Simulation summary

YAgGe (space group P63mc) by DFT (PBEsol) (remark: doubtful) => electron-phonon resistivity at 300 K 40.8 uOhm cm